Crystal; Symmetry; Method; Remark; mh* (harmonic average over directions) [m_0]
LiTaN₂; I4̄2d, no. 122; SOGGA11; -; 1.596
BaTeWO₆; P3, no. 143; r2SCAN; doubtful; 8.650
Sr₂AgP; R3̄m, no. 166; WC; doubtful; 0.709
PbMg₃SeTe₃; P3m1, no. 156; GLLB-SC; doubtful; 0.825
NaSrSb; F4̄3m, no. 216; LDA; doubtful; 3.473
K₂ScCl₅; P4/mmm, no. 123; r2SCAN+D3(BJ)-ATM+SOC; doubtful; 1.426
CsBa₂F₅; I4/mmm, no. 139; WC; -; 3.836
YSeF; P4/nmm, no. 129; r2SCAN; doubtful; 0.529